ordered In₀.₅Ga₀.₅As (space group P3m1, trigonal), neutral As vacancy (VAs) (next to 4 Ga), 32-atom simulation cell, with respect to the elemental phases / DFT-PBEsol / formation energy 2.86 eV
Pt₃S₂Se₄ (space group P3̄m1, trigonal), neutral H in an interstitial position (Hᵢ), 36-atom simulation cell, with respect to the elemental phases / SevenNet-0 (machine-learned potential) (remark: doubtful: it includes the strain energy of another functional's geometry) / formation energy 0.71 eV